Calculated properties

rhombohedral Ga7Te10 (R32), H_i center / r2SCAN+rVV10, against HSE06's band edges / ionization energy of the deepest defect level, measured from the nearer band edge: 0.54 eV / donor transition level below the conduction band minimum: 0.54 eV / E_A − E_V: 1.05 eV / defect formation energy of interstitial hydrogen in the +1 charge state for E_F at the top of the valence band: 0.57 eV
monoclinic Ta3LuO9 (P21/m), Zn_i center / r2SCAN, against HSE06's band edges / ionization energy of the deepest defect level, measured from the nearer band edge: 0.21 eV
trigonal Mg2CaAs2 (P-3m1), Li_Mg center / a hydrogen-like model (on r2SCAN's band mass) (remark: a hydrogen-like estimate) / ionization energy of the deepest defect level, measured from the nearer band edge: 0.03 eV / E_A − E_V of the dopant: 0.03 eV
LiNbO3-type SnZnO3 (R3c), Be_i center / a hydrogen-like model (on r2SCAN's band mass) (remark: a hydrogen-like estimate) / ionization energy of the deepest defect level, measured from the nearer band edge: 0.05 eV
ZnGeO3 ilmenite, Ca_i center / r2SCAN, against HSE06's band edges / ionization energy of the deepest defect level, measured from the nearer band edge: 0.43 eV
monoclinic SbS2 (C2/m), Sn_Sb center / r2SCAN+rVV10, against HSE06's band edges / ionization energy of the deepest defect level, measured from the nearer band edge: 0.30 eV / donor transition level below the conduction band minimum: 1.42 eV / E_A − E_V of the dopant: 0.30 eV
tetragonal ordered AlAs0.5P0.5 (P-4m2), Mn_i center / r2SCAN, against HSE06's band edges / ionization energy of the deepest defect level, measured from the nearer band edge: 0.82 eV
rhombohedral Au3K2CsSb2 (R-3m), H_i center / r2SCAN+rVV10, against HSE06's band edges / ionization energy of the deepest defect level, measured from the nearer band edge: 0.36 eV / donor transition level below the conduction band minimum: 0.36 eV / E_A − E_V: 1.11 eV / defect formation energy of interstitial hydrogen in the +1 charge state for E_F at the top of the valence band: 0.83 eV
Ti3SnO8 (Immm), Cu on Sn's site / r2SCAN, against HSE06's band edges / ionization energy of the deepest defect level, measured from the nearer band edge: 1.47 eV
MgHg2S3 (Imm2), interstitial C / r2SCAN+rVV10, against HSE06's band edges / ionization energy of the deepest defect level, measured from the nearer band edge: 0.77 eV
cubic ordered Hg0.25Cd0.75S (P-43m), Co_i center / r2SCAN+rVV10, against HSE06's band edges / ionization energy of the deepest defect level, measured from the nearer band edge: 0.24 eV
chalcopyrite InAgS2, W_Ag center / r2SCAN, against HSE06's band edges / ionization energy of the deepest defect level, measured from the nearer band edge: 0.52 eV / defect emission peak energy: 0.81 eV / classical capture barrier: 1.21 eV
orthorhombic ordered Sn0.875Ge0.125O2 (Immm), Ga_Sn center / r2SCAN, against HSE06's band edges / ionization energy of the deepest defect level, measured from the nearer band edge: 0.96 eV / E_A − E_V of the dopant: 0.96 eV
cubic MgLu2S4 (Fd-3m), H_i center / r2SCAN+rVV10, against HSE06's band edges / ionization energy of the deepest defect level, measured from the nearer band edge: 0.86 eV / donor transition level below the conduction band minimum: 0.86 eV / E_A − E_V: 2.00 eV / defect formation energy of interstitial hydrogen in the +1 charge state for E_F at the top of the valence band: 0.00 eV
monoclinic Sn2Ra3S7 (P21/c), K_Ra center / r2SCAN+rVV10, against HSE06's band edges / ionization energy of the deepest defect level, measured from the nearer band edge: 0.76 eV / donor transition level below the conduction band minimum: 2.43 eV / E_A − E_V: 0.76 eV
monoclinic BiSb7Te12 (C2/m), N_Te center / a hydrogen-like model (on r2SCAN+rVV10's band mass) (remark: a hydrogen-like estimate) / ionization energy of the deepest defect level, measured from the nearer band edge: 0.00 eV / N acceptor level above the valence band maximum: 0.00 eV
Sr3W2O9 (C2/c), interstitial Mg / r2SCAN, against HSE06's band edges / ionization energy of the deepest defect level, measured from the nearer band edge: 0.78 eV
orthorhombic GaZn2O2N (Cmc21), Co_i center / r2SCAN, against HSE06's band edges / ionization energy of the deepest defect level, measured from the nearer band edge: 1.03 eV
rhombohedral Sc2O3 (R-3c), Al_i center / r2SCAN, against HSE06's band edges / ionization energy of the deepest defect level, measured from the nearer band edge: 1.25 eV
tetragonal ZnCdSi2As4 (I-4), B_Si center / a hydrogen-like model (on r2SCAN's band mass) (remark: a hydrogen-like estimate) / ionization energy of the deepest defect level, measured from the nearer band edge: 0.03 eV / E_A − E_V: 0.03 eV
cubic PdP4F12 (I-43m), H_i center / r2SCAN+rVV10, against HSE06's band edges / ionization energy of the deepest defect level, measured from the nearer band edge: 2.57 eV / donor transition level below the conduction band minimum: 3.42 eV / E_A − E_V: 2.57 eV / defect formation energy of interstitial hydrogen in the +1 charge state for E_F at the top of the valence band: 0.00 eV
monoclinic Bi3Se5O14F (P21), As_Se center / r2SCAN, against HSE06's band edges / ionization energy of the deepest defect level, measured from the nearer band edge: 2.05 eV / E_A − E_V of the dopant: 2.05 eV
clinoenstatite (MgSiO3) (P21/c), interstitial Al / r2SCAN, against HSE06's band edges / ionization energy of the deepest defect level, measured from the nearer band edge: 2.16 eV
tetragonal CdHg2MgS4 (I-42m), H_i center / a hydrogen-like model (on r2SCAN+rVV10's band mass) (remark: a hydrogen-like estimate) / ionization energy of the deepest defect level, measured from the nearer band edge: 0.01 eV / donor transition level below the conduction band minimum: 0.01 eV
half-Heusler SnPtZr, H_i center / r2SCAN+rVV10, against HSE06's band edges / ionization energy of the deepest defect level, measured from the nearer band edge: 0.41 eV / donor transition level below the conduction band minimum: 0.41 eV / E_A − E_V: 0.91 eV / defect formation energy of interstitial hydrogen in the +1 charge state for E_F at the top of the valence band: 0.90 eV
tetragonal ordered Ga0.5Al0.5Sb (P-4m2), Mg_i center / r2SCAN+rVV10, against HSE06's band edges / ionization energy of the deepest defect level, measured from the nearer band edge: 0.24 eV
monoclinic Cu2SiS3, P_S center / r2SCAN, against HSE06's band edges / ionization energy of the deepest defect level, measured from the nearer band edge: 1.15 eV / E_A − E_V: 1.15 eV / classical capture barrier: 2.92 eV / acceptor-related emission peak energy: 1.19 eV
monoclinic In2HgCu2S5 (Cm), Ge_Cu center / r2SCAN, against HSE06's band edges / ionization energy of the deepest defect level, measured from the nearer band edge: 0.32 eV / defect emission peak energy: 0.10 eV / classical capture barrier: 0.01 eV
rutile TiO2 (P42/mnm), Si_i center / r2SCAN, against HSE06's band edges / ionization energy of the deepest defect level, measured from the nearer band edge: 0.13 eV
BeP2 (C2/c), Si on P's site / r2SCAN, against HSE06's band edges / ionization energy of the deepest defect level, measured from the nearer band edge: 0.70 eV
orthorhombic MoBi2O6 (Aea2), Si_i center / r2SCAN, against HSE06's band edges / ionization energy of the deepest defect level, measured from the nearer band edge: 1.08 eV
orthorhombic Al2YN3 (Cmc21), Zn_i center / r2SCAN, against HSE06's band edges / ionization energy of the deepest defect level, measured from the nearer band edge: 0.75 eV